RPBE//rev-vdW-DF2 predicts that (CH3)2NNH2* dissociation into N(CH3)2* and NH2* on O-precovered Ru(0001) (9.8 O/nm²) (cell cross-section 1.02 nm^2) has a reaction barrier measured from the adsorbed reactant of 0.74 eV and a transition-state energy relative to that on the clean surface, both referenced to the gas phase of 0.43 eV.